gaseous InMe(SH)⁺ (singlet, cation of: methyl(sulfanyl)indium) was studied in ωB97X-D3(BJ), where its In-C distance equals 2.084 Å, its In-S distance equals 2.286 Å and its C-In-S angle equals 178 degrees.

the transition state of the gas-phase ligand metathesis of In(CH3)3 with SiH(CH3)3 yielding InH(CH3)2 and Si(CH3)4 (singlet pathway) was studied in ωB97X-D3(BJ), where its In-C distance (breaking bond) equals 2.32 Å, its In-C Mayer bond order (breaking bond) equals 0.55, its Si-H distance (breaking bond) equals 1.73 Å, its Si-H Mayer bond order (breaking bond) equals 0.49, its In-H distance (forming bond) equals 1.85 Å and its In-H Mayer bond order (forming bond) equals 0.41.

gaseous In(tBu)2⁻ (singlet, anion of: bis(tert-butyl)indium) was studied in ωB97X-D3(BJ), where its In-C distance (center to ligand) equals 2.352 Å and its C-In-C angle equals 102 degrees.

Within ωB97X-D3(BJ), gaseous InMe(NH2)2 (name: diamido(methyl)indium) is found to have a In-C distance of 2.132 Å, a In-N distance (center to ligand) of 2.018 Å, a C-In-N angle of 124 degrees and a N-In-N angle of 112 degrees.

gaseous InMe3(NMe3) was studied in PBE0-D3(BJ), where its In-C distance (centre to ligand) equals 2.180 Å, its In-N distance (centre to ligand) equals 2.434 Å, its intrinsic atomic orbital charge on the central In equals 0.90 e and its Bader charge on the central In equals 1.28 e.

gaseous InMe(hfac) (name: (hexafluoroacetylacetonato)(methyl)indium) was studied in ωB97X-D3(BJ), where its In-C distance (center to ligand) equals 2.176 Å, its In-O distance (center to ligand) equals 2.221 Å, its C-In-O angle equals 103 degrees and its O-In-O angle equals 81 degrees.

gaseous InMe2(NH2) was studied in PBE0-D3(BJ), where its In-C distance (centre to ligand) equals 2.149 Å, its In-N distance (centre to ligand) equals 2.024 Å, its intrinsic atomic orbital charge on the central In equals 1.03 e and its Bader charge on the central In equals 1.35 e.

Within ωB97X-D3(BJ), gaseous InMe(OSiH3)⁻ (singlet, anion of: methyl(siloxo)indium) is found to have a In-C distance of 2.282 Å, a In-O distance of 2.169 Å and a C-In-O angle of 93 degrees.